| formula | symmetry | method | density of states within about 0.2 eV of the Fermi level [states/eV per atom] | spin polarisation near the Fermi level [%] | shear modulus (Hill average) [GPa] | Young's modulus (Hill average) [GPa] | largest spin moment on one atom [μB] | Poisson's ratio (Hill average) |
|---|---|---|---|---|---|---|---|---|
| HfMnSe4 | No. 12 | rVV10 | 0.246 | 35.79 | 17.88 | 45.76 | 3.067 | 0.280 |